DFT results

- N at a subsurface interstitial site of the Si-terminated C49-TiSi<sub>2</sub>(021) surface, axes a < c < b, the most weakly bound atom of an adsorbed layer of 4.9 N atoms/nm² (4 per cell), with the others left on the surface, most stable site 2.37 to 4.73 Å deep: rev-vdW-DF2 (remark: the real surface would probably be partly covered by its own adatoms) N vibrational frequency (lowest of three modes, frozen lattice) 480 1/cm, median of the three nitrogen vibration frequencies in the rigid-lattice approximation 562 1/cm, frequency ν of the stiffest of the three localized N modes with the host held fixed 679 1/cm
- added nitrogen atom in amorphous Ti<sub>35</sub>Si<sub>22</sub>N<sub>43</sub>, in one cell, at the highest saddle of the easiest endless path, with nearby atoms Si 1.74, Ti 2.12, Ti 2.19, Ti 2.26, Ti 2.46 Å away: DFT (r2SCAN) (remark: a learned potential made the glass; no mode is imaginary here, as the unstable one also moves the host) N vibrational frequency (frozen host, lowest of three modes) 157 1/cm, N local vibrational mode (LVM) frequency (middle of three, fixed host) 386 1/cm, frequency of the highest of three localized N vibrations with the host held fixed 710 1/cm